PET-OMat-S (machine-learned potential) run on orthorhombic Mg3ZnCd in Imm2, No. 44, under 1 GPa finished: volume = 21 Å³/atom
GFN1-xTB (tight binding) run on orthorhombic Al4NAs3 in Amm2, No. 38, (010) plane strained biaxially by +1% (remark: doubtful: it relaxed to a cell whose proportions differ from the given one's by over 8%) finished: lowest optical phonon at the zone centre (negative if imaginary) = 22.64 cm⁻¹